DFT results

compound & symmetry & case & method & remark & energy of substitution [eV] \\
\hline
γ2-Al8Mn5 & - & substitutional Nb impurity at the Mn site (next to 7 Al and 5 Mn), 1 in 10 & MACE-MPA-0 (machine-learned potential) & - & 0.4 \\
Sn3NbS7Se & No. 156 & substitutional In impurity at the Sn site (site 3 of 3), 1 in 9 & r2SCAN+SOC & doubtful: it includes the strain energy of another functional's geometry & 0.5 \\